Computed values

Crystal & Space group & Case & Theory & Result \\
\hline
(021) Ag$_{3}$Ba$_{3}$Zn surface & No. 63 & - & DFT-r2SCAN & electron work function 2.31 eV \\
BeHgSe$_{2}$ & No. 122 & - & a model fitted to full electron-phonon transport (PBEsol, on bands fitted to HSE06's, with spin-orbit coupling) & p-type PF_max (averaged over directions, model fitted to full electron-phonon matrix elements) 8.0 μW/(cm K²) \\
delafossite-type CuNdO$_{2}$ & - & temperature: 300 & DFT-HSE06 & HSE06 BTE lattice thermal conductivity κ$_{L}$ in the best-conducting direction at room temperature 21.28 W/m·K; mean lattice contribution to the thermal conductivity at room temperature with all elements monoisotopic (Boltzmann equation, HSE06) 18.88 W/m·K; Γ$_{4ph}$/Γ$_{total}$ of heat-carrying modes (300 K, BTE, HSE06) 11.9 %; phonon mean free path at 50% cumulative lattice thermal conductivity at room temperature (BTE, HSE06) 169.4 nm; BTE-calculated a-axis lattice thermal conductivity κ$_{L}$ at room temperature at the HSE06 level 16.97 W/m·K; κ$_{ph}$,b (300 K, HSE06 BTE) 16.97 W/m·K \\
Ge$_{2}$NiZr$_{2}$ & No. 12 & - & linear response in r2SCAN & electron-phonon coupling constant λ 0.47 \\
MoO$_{6}$Sc$_{2}$ & No. 136 & - & PBE0 & heat of formation -2.90 eV/atom \\
MnO$_{20}$Ru$_{4}$Sr$_{10}$ & No. 87 & - & DFT-r2SCAN & volume 13.7 Å³ per atom \\
O$_{6}$PdV$_{2}$ & No. 2 & temperature: 300 & r2SCAN+U & r²SCAN+U Boltzmann transport lattice thermal conductivity κ$_{lat}$ along [001] at room temperature 5.40 W/m·K \\
Cu$_{6}$O$_{8}$Sn & No. 225 & - & r2SCAN+U & net spin moment 0.00 μ_B/atom \\
double perovskite Sr2ZnUO6 & - & - & DFT-r2SCAN & D$_{calc}$ 6.89 g/cm^3; formation energy with respect to competing phases 35 meV atom⁻¹; cohesive energy per atom 5.77 eV/atom \\
Sr3Rh(CN)3 & P63/m & (21-30) surface & DFT-r2SCAN & surface formation energy 0.63 J m⁻² \\
(103) Nb$_{3}$Ti$_{5}$ surface & No. 123 & - & DFT-PBEsol & electron work function 4.15 eV \\
Pt$_{2}$ScSi & No. 62 & - & r2SCAN with the coupling to phonons & γ (r2SCAN) 4.30 mJ/(mol K²) \\
AuLi$_{3}$S$_{2}$ & No. 72 & temperature: 300 & Boltzmann equation in r2SCAN & lattice thermal conductivity (κ$_{xx}$ + κ$_{yy}$ + κ$_{zz}$)/3 at room temperature in r2SCAN 3.2 W/m·K; lowest directional κ$_{L}$ at room temperature (r2SCAN, phonon BTE) 2.78 W/m·K; r2SCAN Boltzmann-transport lattice thermal conductivity anisotropy (highest/lowest direction) at room temperature 1.35; ⟨Γ/ω⟩ (phonon BTE, r2SCAN, 300 K) 3.69 %; wave-like tunneling fraction of the lattice thermal conductivity at room temperature from the Boltzmann transport equation with r2SCAN 8.04 % \\
I$_{3}$LaO$_{9}$ & No. 9 & - & DFT-r2SCAN & net spin moment 0.00 μ_B/atom \\
AuCdSb & F-43m & - & DFT-r2SCAN & net spin moment 0.00 μ_B/atom \\
Ag$_{6}$Ca$_{3}$In$_{5}$ & No. 71 & - & DFT-r2SCAN & bulk modulus B$_{0}$ 60 GPa \\